Simulation summary

CaPo (Fm-3m), carriers: holes by PBEsol, with HSE06's band energies → μp along the axis of maximum hole mobility, from full matrix elements 140 cm² V⁻¹ s⁻¹, weighted mobility of holes 47 cm² V⁻¹ s⁻¹, hole transport lifetime τtr 29 fs, magnitude of the Seebeck coefficient at a hole concentration of 10¹⁸ cm⁻³ in that model 370 μV/K, acoustic-phonon contribution to the hole resistivity, to the nearest 5% 5 %, hole density-of-states effective mass (HSE06 bands) 0.49 m_0
CdI2-type HfSe2, carriers: holes by PBEsol, with HSE06's band energies → μp along the axis of maximum hole mobility, from full matrix elements 130 cm² V⁻¹ s⁻¹, ab-plane hole mobility μh for tetragonal, trigonal or hexagonal symmetry 130 cm² V⁻¹ s⁻¹, μp ∥ c (uniaxial crystal) 54 cm² V⁻¹ s⁻¹, weighted hole mobility μ(m*_DOS/me)^(3/2) 35 cm² V⁻¹ s⁻¹, hole transport lifetime τtr 22 fs, magnitude of the Seebeck coefficient at a hole concentration of 10¹⁸ cm⁻³ in that model 400 μV/K
GaSiAsSe (R3m), carriers: holes by PBEsol, with HSE06's band energies → μp along the axis of maximum hole mobility, from full matrix elements 690 cm² V⁻¹ s⁻¹, μh (basal plane) 140 cm² V⁻¹ s⁻¹, μp ∥ c (uniaxial crystal) 690 cm² V⁻¹ s⁻¹, weighted hole mobility μ(m*_DOS/me)^(3/2) 110 cm² V⁻¹ s⁻¹, hole transport lifetime τtr 57 fs, magnitude of the Seebeck coefficient at a hole concentration of 10¹⁸ cm⁻³ in that model 360 μV/K
Al3Si10P3 (Pmm2), carriers: holes by PBEsol, with HSE06's band energies → μp along the axis of maximum hole mobility, from full matrix elements 820 cm² V⁻¹ s⁻¹, weighted hole mobility μ(m*_DOS/me)^(3/2) 320 cm² V⁻¹ s⁻¹, hole transport lifetime τtr 91 fs, magnitude of the Seebeck coefficient at a hole concentration of 10¹⁸ cm⁻³ in that model 380 μV/K, hole density-of-states effective mass (HSE06 bands) 0.83 m_0
CuBTe2 (I-42d), carriers: holes by PBEsol, with HSE06's band energies → μp along the axis of maximum hole mobility, from full matrix elements 5900 cm² V⁻¹ s⁻¹, ab-plane hole mobility μh for tetragonal, trigonal or hexagonal symmetry 4100 cm² V⁻¹ s⁻¹, μp ∥ c (uniaxial crystal) 5900 cm² V⁻¹ s⁻¹, weighted mobility of holes 820 cm² V⁻¹ s⁻¹, hole transport lifetime τtr 840 fs, magnitude of the Seebeck coefficient at a hole concentration of 10¹⁸ cm⁻³ in that model 280 μV/K
WBSe3 (P-3m1), carriers: holes by PBEsol, with HSE06's band energies → μp along the axis of maximum hole mobility, from full matrix elements 460 cm² V⁻¹ s⁻¹, μh (basal plane) 460 cm² V⁻¹ s⁻¹, μp ∥ c (uniaxial crystal) 260 cm² V⁻¹ s⁻¹, weighted hole mobility μ(m*_DOS/me)^(3/2) 200 cm² V⁻¹ s⁻¹, hole transport lifetime τtr 150 fs, magnitude of the Seebeck coefficient at a hole concentration of 10¹⁸ cm⁻³ in that model 370 μV/K
SiC (Pbam), carriers: holes by PBEsol, with HSE06's band energies → μp along the axis of maximum hole mobility, from full matrix elements 540 cm² V⁻¹ s⁻¹, weighted hole mobility μ(m*_DOS/me)^(3/2) 320 cm² V⁻¹ s⁻¹, hole transport lifetime τtr 140 fs, magnitude of the Seebeck coefficient at a hole concentration of 10¹⁸ cm⁻³ in that model 450 μV/K, acoustic-phonon contribution to the hole resistivity, to the nearest 5% 35 %, hole density-of-states effective mass (HSE06 bands) 1.10 m_0
TmAgSe2 (P-3m1), carriers: holes by PBEsol, with HSE06's band energies → μp along the axis of maximum hole mobility, from full matrix elements 57 cm² V⁻¹ s⁻¹, ab-plane hole mobility μh for tetragonal, trigonal or hexagonal symmetry 57 cm² V⁻¹ s⁻¹, μp ∥ c (uniaxial crystal) 38 cm² V⁻¹ s⁻¹, weighted hole mobility μ(m*_DOS/me)^(3/2) 34 cm² V⁻¹ s⁻¹, hole transport lifetime τtr 13 fs, magnitude of the Seebeck coefficient at a hole concentration of 10¹⁸ cm⁻³ in that model 450 μV/K
LiAl3SnSb2 (Imm2), carriers: holes by PBEsol, with HSE06's band energies → μp along the axis of maximum hole mobility, from full matrix elements 700 cm² V⁻¹ s⁻¹, weighted hole mobility μ(m*_DOS/me)^(3/2) 190 cm² V⁻¹ s⁻¹, hole transport lifetime τtr 130 fs, magnitude of the Seebeck coefficient at a hole concentration of 10¹⁸ cm⁻³ in that model 360 μV/K, acoustic-phonon contribution to the hole resistivity, to the nearest 5% 20 %, hole density-of-states effective mass (HSE06 bands) 0.43 m_0